With PBEsol on HSE06 geometries, we obtain for an O–Fe defect pair (O_N–Fe_Ga) in gallium nitride (charge 0, spin 2, about Cs symmetry, nucleus: Ga with 4 N at 1.91 to 1.96 Å, 3.2 Å from the atom with the most spin, mean of 2 alike) (remark: the isotropic part lacks core polarization) an A_iso(⁶⁹Ga) of 12.2 MHz and a ⁶⁹Ga anisotropic hyperfine parameter b (A∥ = a + 2b) of 0.82 MHz.
With DD-PBE0 on HSE06 geometries, we obtain for Se on O's site in beta-Ga2O3 (C2/m) (charge +3, spin 1/2, on the O site with 3 Ga at a mean 1.91 Å, about C1 symmetry, nucleus: Ga with 4 O at 1.81 to 1.89 Å, 3.1 Å from the atom with the most spin) (remark: this charge is never the stable one; the isotropic part lacks core polarization) an A_iso(⁶⁹Ga) of -22.3 MHz and a ⁶⁹Ga anisotropic hyperfine parameter b (A∥ = a + 2b) of 0.42 MHz.